Within r2SCAN+SOC, rhombohedral GaCrF6 (space group R-3, #148) is found to have a MAE density of -0.022 MJ/m³, a magneto-crystalline anisotropy energy E_MCA of -0.013 meV per magnetic atom and a spin magnetization of 0.38 T. rhombohedral Ni4Pt3 (space group R3, #146) was studied in r2SCAN, where its ΔE_f equals -0.1 eV per atom. Within r2SCAN, ZrTaFe2 (space group P4/mmm) is found to have a L* of 78, a CIE 1976 a* coordinate of 2, a CIE b* of 1 and a C* value in CIELAB color space of 2. LaTcO4Br (space group C2/m) was studied in r2SCAN, where its effective mass of electrons equals 4.80 m₀. Within r2SCAN, rhombohedral Sc4ZnGa3 (space group R-3m, #166) is found to have a resistivity–mean free path product along the worst axis of 23.4 ×10⁻¹⁶ Ω m². Within r2SCAN, orthorhombic ScFeGa (space group Amm2, #38) is found to have a Bader volume averaged over Sc sites of 11.7 Å^3, a Bader volume averaged over Fe sites of 16.8 Å^3 and a Bader volume averaged over Ga sites of 19.0 Å^3. Within r2SCAN, rock-salt HoSe (space group Fm-3m) is found to have a reflectivity for light of wavelength 450 nm of 26 %, a reflectivity for light of wavelength 550 nm of 64 %, a reflectivity for light of wavelength 633 nm of 80 % and a reflectivity for light of wavelength 650 nm of 82 %. Within r2SCAN, LaPdCu (space group C2/m) is found to have an average interband dielectric loss factor ε″ over the 800–2500 nm band of 35. Within r2SCAN, orthorhombic SmIr2B2 (space group Fddd, #70) is found to have an unscreened intraband plasma energy of 4.06 eV, a lowest principal unscreened plasma frequency of 3.39 eV, a ħω of the lowest plasmon of 12.71 eV, an opaque-surface solar absorptance α_sol of 52 %, a visible light transmittance of a 10 nm film of 35 % and a spectral width of the hyperbolic regime of 0.00 eV. tetragonal CsNaOsO4 (space group I-4, #82) was studied in r2SCAN, where its Bader volume averaged over Cs sites equals 36.4 Å^3, its Bader volume averaged over Na sites equals 9.8 Å^3, its Bader volume averaged over Os sites equals 17.9 Å^3 and its Bader volume averaged over O sites equals 19.2 Å^3. hexagonal Er5Tl3 (space group P6_3/mcm, #193) was studied in r2SCAN, where its ε_1 at 633 nm equals 1.1 and its imaginary part of the dielectric function at 633 nm equals 18. Within r2SCAN, tetragonal CsGaH4 (space group P4_2/nmc, #137) is found to have a Bader volume averaged over Cs sites of 40.5 Å^3, a Bader volume averaged over Ga sites of 17.9 Å^3 and a Bader volume averaged over H sites of 14.2 Å^3.